First-principles data

According to ωB97M-V//r2SCAN+rVV10, the reaction Al* + 3 F* + 2 HNMe2(g) → Al vacancy + AlF(NMe2)2(g) + 2 HF(g) at a top Al atom (originally bonded to 6 F) on alpha-AlF<sub>3</sub> (01-12), 6-fold coordinated site (1.92 nm^2 surface supercell) (remark: r2SCAN+rVV10 missed its lab check on which materials etch) has an overall reaction energy per atom removed of 7.48 eV. At the HSE level, a Ga dopant on a Ti site neighboring H in an interstitial position in rutile (titanium dioxide) (charge -1, spin 1/2, about C1 symmetry, nucleus: Ti with 6 O at 1.86 to 2.05 Å, 2.88 Å from the atom with the most spin) (remark: hardly checked against measurements for such a metal; the orbital term is left out, and may be large) shows a ⁴⁷Ti anisotropic hyperfine coupling b (A∥ = a + 2b) of -0.97 MHz. At the ωB97M-V/C-PCM//B3LYP-D4 level, the In(OH)<sub>2</sub>(H<sub>2</sub>O)-OIn(OH)<sub>2</sub>(H<sub>2</sub>O) + HF<sub>2</sub>⁻ + NH<sub>4</sub>⁺ reaction (aqueous, In-O cleavage, In<sub>2</sub>O<sub>3</sub> cluster model) (3 more waters included explicitly, 1 mol dm⁻³ etchant with its components already associated, metal first takes up the new ligand) (remark: this method missed its lab check; includes the metal's uptake of water; the metal may hold too few waters; forms with a further bridge, which can be much lower, were left out) shows a Gibbs free energy of the product complex relative to the separated reactants at 25 °C of -91.0 kJ mol⁻¹. According to HSE06 (relaxed in HSE06), H interstitial in amorphous In-Sn-O (In:Sn = 9:1) (remark: a learned potential made the glass; not checked against measurements; leaves out levels buried in the valence band; some of its traps are shallow in r2SCAN, and may ionise in a larger cell) has a site-to-site standard deviation of the filled KS defect state, q = -1, hydroxyl plus two trapped electrons of 0.35 eV. At the ωB97X-D3(BJ) level, the transition state for the gas-phase protolysis reaction Ti(CH<sub>3</sub>O)<sub>3</sub>F + CH<sub>3</sub>OH → Ti(CH<sub>3</sub>O)<sub>4</sub> + HF (on the S = 0 spin surface) shows a forming H–F bond length of 1.12 Å and a Mayer bond order of the forming H-F bond of 0.53. At the PBEsol on r2SCAN+rVV10 geometries level, a free-standing (-111) slab of monoclinic (P21/c) ZrO<sub>2</sub> with 6 cation layers (bare, doped with 2 N for O and 1 O vacancy per 44 Å² cell, dopants in the second cation layer) (remark: not checked against measurements; includes a move of the O vacancy to the surface) shows a dopant solution energy referenced to NH<sub>3</sub> (taken up) and H<sub>2</sub>O (released) of 2.446 eV per N and a doping-induced change in the vacuum level difference (dopant-side surface minus opposite surface) of -0.43 eV. At the PBE0-D3(BJ)//ωB97X-D3(BJ) level, the gas-phase reaction MoCp2 + Si(NH2)(OSiH3)3 → MoH(NHSi(OSiH3)3)Cp2 (second reactant: a molecular model of an amino group on oxide; surface modeled: silicon oxynitride) (remark: not checked against measurements) shows a 298 K reaction enthalpy of -89.5 kJ mol⁻¹. According to GGA-PBEsol, tetragonal tin (space group I4<sub>1</sub>/amd, #141) (β-Sn structure, uniaxial tension along [001], other stress components relaxed) (remark: not checked against measurements; in r2SCAN an instability sets in before the peak) has an engineering strain at the peak of the tensile stress–strain curve of 16.2 %. At the PBEsol on r2SCAN geometries level, Sb migration by the interstitial mechanism in RuSi (space group Pm-3m) (remark: not checked against measurements) shows a migration energy for three-dimensional diffusion of 2.46 eV and a transition-state solution energy of Sb, highest saddle, vs. elemental bulk Sb of 11.37 eV. According to HSE, Nb on Hf's site next to Y on Hf's site in monoclinic HfO2 (space group P21/c) (charge -1, spin 1/2, about C1 symmetry, nucleus: O with 1 Nb at 2.02 Å and 2 Hf at 2.07 to 2.12 Å, 2.02 Å from the atom with the most spin) has an oxygen-17 hyperfine interaction tensor eigenvalue closest to zero of -3.94 MHz, a ¹⁷O HFC principal value A<sub>ii</sub> (second largest in magnitude) of 6.26 MHz, a ¹⁷O HFC principal value A<sub>ii</sub> (greatest in magnitude) of 8.48 MHz and an A<sub>iso</sub>^core(¹⁷O) of 1.02 MHz. At the rev-vdW-DF2 level, the reaction AlH(CH3)2* → AlH(CH3)* + CH3* on Al-terminated γ-TiAl(110) precovered with 4.4 N(CH3)2 per nm² (cell cross-section 1.37 nm^2) (remark: this method puts whole depositions too far uphill; the layer rearranges into a higher form than its reference, and a lower one may exist; an adsorbed state may be short-lived) shows a reaction energy with each species adsorbed separately of -0.86 eV. At the LAK ΔSCF on r2SCAN geometries level, a Ga atom (neighbours O at 1.80, 1.85, 1.85 and 1.86 Å; nearest metal In at 2.98 Å; 3.42 Å from the defect) at an O vacancy (charge +2; the missing O was bonded to 2 Ga and 1 Zn; nearest metals Ga at 1.7 Å, Ga at 2.3 Å, Zn at 2.5 Å, Ga at 3.4 Å and Zn at 3.7 Å) in In-Ga-Zn oxide (amorphous, 2:3:1 metal atomic ratio) (remark: not checked against measurements; a learned potential made the glass; includes a lasting rearrangement of the glass; without the cell's charged background, about 0.2 eV higher per unit of positive charge) shows a Ga 2p binding energy relative to the average for gallium in the defect-free film of -0.02 eV. According to ωB97M-V//ωB97X-D3(BJ), the reactant complex of the gas-phase reaction Mo(MeCp)(CO)(NO) + SiH3NHSiH3 → MoH(N(SiH3)2)(MeCp)(CO)(NO) (singlet; second reactant: a molecular model of an imide bridge; surface modeled: silicon nitride) (remark: not checked against measurements) has a ΔH_298 with respect to the isolated reactants of -161.9 kJ mol⁻¹. At the r²SCAN level, an H atom (neighbours Ga at 1.52 Å (which has 3 O); nearest O at 2.15 and 2.50 Å) at an O vacancy with one H 2.2 Å away (charge -1; as H on metal; the missing O was bonded to 2 In and 2 Ga; the metals nearest to the vacant site are In at 1.5 Å, Zn at 1.7 Å, In at 2.3 Å, Ga at 2.8 Å and Ga at 3.7 Å) in In-Ga-Zn oxide (amorphous, 4:2:3 metal atomic ratio) (remark: such values missed their lab check, which had only other elements; a learned potential made the glass; metals trap two of the electrons, and in HSE06 such forms are almost never as stable as charge +1) shows a ²H quadrupole coupling constant C_Q of 0.087 MHz and a quadrupolar asymmetry parameter η<sub>Q</sub> of 0.01. According to HSE, a vanadium dopant on a Si site neighboring a C-site vacancy in 4H-silicon carbide (4H polytype, charge 0, spin 1/2, on the hexagonal site of C and the hexagonal site of Si, about Cs symmetry, nucleus: Si with 4 C at 1.87 to 1.89 Å, 5.17 Å from the atom with the most spin, mean of 2 alike) (remark: the isotropic part lacks core polarization) has a smallest-magnitude principal value of the ²⁹Si hyperfine tensor of 15.3 MHz, a middle principal silicon-29 HFC value by magnitude of 15.7 MHz and a ²⁹Si A-tensor eigenvalue of greatest magnitude of 19.7 MHz. According to r2SCAN+rVV10, the reaction Si-O + HBr → Si-Br + H-O of one molecule with one Si-O bond in amorphous SiO2 with one OH group to six Si (modelled as Si36O75H6) (at one 1.63 Å bond picked for a low transition state, with the attacked Si bonded to 4 O, and the leaving O to 2 Si at an angle of 136° to the bond) (remark: not checked against measurements; the glass is a bond-switching model) has an energy of the pre-reaction complex relative to the gas-phase molecule and the bare glass of -0.24 eV. At the r2SCAN+rVV10 level, α-Al<sub>2</sub>O<sub>3</sub>(1-102) (initially bare) at a coverage of 12.3 HF/nm² (1.22 nm^2 surface supercell) (remark: a rebuilt layer, which a real surface needn't reach; from a provisional projection) shows a ⟨ICOHP⟩ of intact O–Al back bonds, before modification, surface O sites taking up 1 added H of -5.10 eV and a final-state average ICOHP of the unbroken back bonds to Al of surface O atoms having 1 added H neighbors of -4.17 eV. According to RPBE//rev-vdW-DF2, the CH<sub>3</sub>CH(CH<sub>2</sub>)CH<sub>3</sub> detachment step on Al–Ir-terminated IrAl(110) (AlCp(CH<sub>3</sub>CH(CH<sub>2</sub>)CH<sub>3</sub>)2* → AlCp(CH<sub>3</sub>CH(CH<sub>2</sub>)CH<sub>3</sub>)* + CH<sub>3</sub>CH(CH<sub>2</sub>)CH<sub>3</sub>*) (remark: an adsorbate's ring lies on the surface, and has nearly left its metal) has an activation barrier relative to the adsorbed reactant of 0.32 eV. At the r2SCAN+rVV10 on rev-vdW-DF2 geometries level, an ordered monolayer of the amine C18H39N (R-NH2 → RNH2*, R = octadecyl) on bare (10-10)-oriented GaN surface (remark: not checked against measurements; a small difference, which magnifies errors; at one density or more, protons moved, so the layer isn't quite the equation's product) shows a ΔE per added molecule (2.43 → 3.04 molecules/nm², ΔE < 0 favorable) of -3.8 eV and a ΔE per added molecule (3.04 → 4.06 molecules/nm², ΔE < 0 favorable) of -3.1 eV. At the HSE level, interstitial H in amorphous In-Sn-Zn oxide (In:Sn:Zn = 1:1:1) (mean over 3 sites with 1 In + 1 Zn around the site, Fermi level at the conduction band minimum, against ½H2) (remark: a learned potential made the glass; not checked against measurements) shows a formation energy in charge state -1 (hydride configurations only for charge -1) of 0.86 eV. According to r²SCAN, a Si dopant on a Sn site in rutile tin dioxide (net spin moment: 1 μB for charge +1, 0 μB for charge 0) (remark: one charge would lose its carrier to a band) has a generalised configuration coordinate offset ΔQ between the +1 and 0 charge states of 0.75 amu^½ Å and a maximum displacement of any atom between the q = +1 and q = 0 geometries of 0.02 Å. At the G0W0@ωB97X-D3(BJ)//ωB97X-D3(BJ) level, gaseous VCl3I (name: trichloroiodovanadium) (remark: not checked against measurements) shows a BE of occupied level 13 (levels counted from the highest, degeneracies grouped) of 14.0 eV, a BE of occupied level 14 (levels counted from the highest, degeneracies grouped) of 14.1 eV, a BE of occupied level 15 (levels counted from the highest, degeneracies grouped) of 21.5 eV, a BE of occupied level 16 (levels counted from the highest, degeneracies grouped) of 25.1 eV and a BE of occupied level 17 (levels counted from the highest, degeneracies grouped) of 25.5 eV. At the r²SCAN level, an isolated [2-1-10] wire in vacuum, 1.15 nm in diameter, of trigonal ditantalum nitride (space group P-3m1, #164) (modeled as a periodic Ta<sub>16</sub>N<sub>8</sub> cell of 24 atoms) (remark: magnetic here, unlike the bulk, perhaps spuriously) shows a g(E<sub>F</sub>), electronic density of states per atom at the Fermi level of 0.476 states/(eV atom). At the RPBE ΔSCF on r2SCAN+rVV10 geometries level, a surface Cu atom (bonded to 9 Cu, and to Cl and W of the adsorbate; 0.1 Å above the adsorbate-free surface's top heavy atom; one of 2 alike) beside intact adsorbed WCl5 on pristine copper (111) substrate (adsorbed at an areal density of 1.14/nm²) (remark: its lab check passed, but had no case like this; may be in another magnetic state) shows a Cu 2p3/2 binding energy (referenced to the Fermi level, calibrated to one measured line) of 932.37 eV and an E<sub>B</sub>(Cu 2p3/2) − E<sub>B</sub>(substrate Cu 2p3/2) of -0.44 eV. According to B3LYP-D4/C-PCM, the SiGe model cluster Si(GeH<sub>3</sub>)(OH)<sub>2</sub>-GeH<sub>3</sub> at the second transition state of its silicon–germanium bond scission by HF in aqueous medium (6 further explicit waters, etchant at 1 mol/L, associative path; at this point: Si-Ge breaks) has a length of the Si–Ge bond to the leaving group of 3.067 Å and an imaginary frequency (absolute value) of 86 1/cm. According to r²SCAN, a Mn dopant on an Y site in cubic yttrium oxide (space group Ia-3, #206) (Y site, CN = 6 (O), d<sub>avg</sub> = 2.28 Å, M = 3 μB (q = +1), 4 μB (q = 0)) (remark: such energies were too low in their lab check) has a vertical emission energy for radiative capture of an electron by the defect in charge state +1 of 1.36 eV and a vertical photoionisation energy for electron release from charge state 0 of 4.29 eV. According to PBE0-D3(BJ)/SMD//B3LYP-D4, the wet-etch step in which HF and H<sub>3</sub>O⁺ in water jointly break the Ge-Si bond of the SiGe cluster model GeH(OH)<sub>2</sub>-SiH<sub>3</sub> (associative mechanism, 3 additional explicit waters, preformed etchant complex at 1 mol/L) (remark: this method missed its lab check; ωB97M-V's barriers for Ge and SiGe are far above those from measured etch rates) has a maximum Gibbs energy rise from the reactants or any on- or off-path minimum to a later transition state at 25 °C of 167.8 kJ mol⁻¹ and a log10(k<sub>Eyring</sub>/s⁻¹) per bond at 25 °C with 1 mol/L pre-associated etchant of -16.6. At the TASK on r2SCAN geometries level, magnesium-doped GaSb (F-43m) with a dopant concentration of 2.7×10²⁰ atoms/cm³ (1.56% of the gallium replaced) (ordered neutral dopants, r2SCAN+rVV10 lattice parameters of the pristine host, spin-orbit coupling neglected) (remark: not checked against measurements) shows a band velocity renormalization v/v<sub>undoped</sub> at the Fermi surface (corrected for Brillouin-zone folding) of 0.97, a spectral weight of the unfolded band at the Fermi surface of 97 %, a Mg-derived fraction of the band at the Fermi level E<sub>F</sub> of 0.2 % and a site-projected band weight at the Fermi surface (replaced atom, before doping) of 0.3 %. According to r2SCAN+rVV10, the band of the Si-O stretch of OH bonded to Ru and Si (one mode per cell) at the reacting site after the step O-Ru(C5H5)(CO)2* + H2O → O-Ru(OH)(CO)2* + CpH (earlier: RuCpEt(CO)2 binds at O-H and loses Et as C2H6) on (101) surface of α-cristobalite SiO<sub>2</sub> with 4.9 Q³ silanols/nm² (supercell cross-section 1.6 nm²) (remark: not checked against measurements; the product may have lower forms) has an I<sub>IR</sub> per cell (E ⊥ surface) of 35 km/mol. According to HSE, a gallium vacancy near the interface of HfO<sub>2</sub> with the (0001) surface of GaN (4.2 Å into GaN from interface 2, N-face GaN (000-1) / HfO<sub>2</sub>, 4-fold N coordination) (remark: one site in one model; this method missed its lab check) has an E<sub>t</sub> − E<sub>v</sub> (-2/-3), a-HfO<sub>2</sub> of 2.66 eV and a (-2/-3) charge transition level below the CBM of amorphous HfO<sub>2</sub> of 2.89 eV. At the r²SCAN level, Se on Si's site next to interstitial Ni in diamond cubic Si (space group Fd-3m) (net spin 0 μB at charge +2 and 1 μB at charge +1) (remark: such values missed their lab check) shows a reorganisation energy λ for q = +2, starting at the q = +1 equilibrium geometry of 0.05 eV, a Huang-Rhys parameter for charge state +2, from the relaxed geometry of charge state +1 of 2.4, a 1D effective phonon energy ħΩ, charge +2, +2/+1 CCD of 19 meV, a reorganisation energy λ for q = +1, starting at the q = +2 equilibrium geometry of 0.04 eV, a Huang-Rhys parameter for charge state +1, from the relaxed geometry of charge state +2 of 2.6 and a 1D effective phonon energy ħΩ, charge +1, +2/+1 CCD of 17 meV. According to r2SCAN+rVV10, a C atom (in a molecule with no bond to the surface; bonded to 3 H and N; one of 4 alike) of intact adsorbed SiMe2(NMe2)2 on amorphous Si<sub>3</sub>N<sub>4</sub> surface with 4.3 NH<sub>2</sub> and 4.3 NH groups per nm² (adsorbed at an areal density of 0.86/nm²) (remark: one small patch, and a learned potential made the glass; the surface is metastable, as it has a lower form) has a smallest bond length d(C–H) of 1.09 Å, a C-H bond length (max) of 1.10 Å, a d_C-N of 1.46 Å and a Δz above the uppermost heavy atom of the adsorbate-free surface of 1.3 Å.